Simulation summary

According to PBEsol, YGaAl2N4 in P-42m has an E_form of -1.13 eV/atom.
According to AM05, In2Ga3As5 in I-4m2 (remark: doubtful: it includes the strain energy of another functional's geometry) has an E_form of -0.28 eV/atom.
At the SOGGA level, Mg3BAsO3 in P63/mmc (remark: doubtful: it includes the strain energy of another functional's geometry) shows an E_form of -1.88 eV/atom.
According to PBEsol, LaTiN2 in P4/mmm has an E_form of -1.41 eV/atom.
According to HSE06, Sr2CdS3 in Immm has an E_form of -1.70 eV/atom.
According to BLYP, HfNi4Au in F-43m has an E_form of -0.42 eV/atom.
According to LDA, Au2AgZn in R-3m has an E_form of -0.09 eV/atom.
At the HSE06 level, V3S5Se in Cm (remark: doubtful: it includes the strain energy of another functional's geometry) shows an E_form of -0.91 eV/atom.
According to PET-OMAD-S (machine-learned potential), W2Mo4RuCu in Pmmm has an E_form of 0.11 eV/atom.
At the AM05 level, BaZn2AgGa in I4mm shows an E_form of -0.23 eV/atom.
At the MS2 level, HfSi3CGe3 in R3m (remark: doubtful: it includes the strain energy of another functional's geometry) shows an E_form of 0.08 eV/atom.
At the LAK level, HfPdAgCd in F-43m shows an E_form of -0.16 eV/atom.
At the PBEsol level, TiZr2N in Immm shows an E_form of -1.04 eV/atom.
At the r2SCAN+rVV10 level, SrLa2TiO6 in R-3 shows an E_form of -3.53 eV/atom.
According to PET-OMAD-S (machine-learned potential), CdCu in P-6m2 has an E_form of 0.10 eV/atom.
At the HSE06 level, RbKSe in P4/nmm shows an E_form of -1.15 eV/atom.
According to WC, Ba2Bi3 in Immm (remark: doubtful: it includes the strain energy of another functional's geometry) has an E_form of -0.82 eV/atom.
According to LDA, GaAlWO6 in P-31c (remark: doubtful: it includes the strain energy of another functional's geometry) has an E_form of -2.64 eV/atom.
At the PET-OMat-S (machine-learned potential) level, ordered Ta0.5Nb0.5P in Pmm2 shows an E_form of -0.95 eV/atom.
At the optPBE-vdW level, TaRuAl in Imma shows an E_form of -0.35 eV/atom.
According to r2SCAN, Pd3MgO6 in Cmmm has an E_form of -1.06 eV/atom.
According to WC, ScPt2In in P63/mmc (remark: doubtful: it includes the strain energy of another functional's geometry) has an E_form of -0.89 eV/atom.
According to MACE-MPA-0+D3(BJ) (machine-learned potential), Cu2InAlOSe3 in P1 has an E_form of -0.72 eV/atom.
At the AM05 level, Sc3As2Se in Immm shows an E_form of -1.58 eV/atom.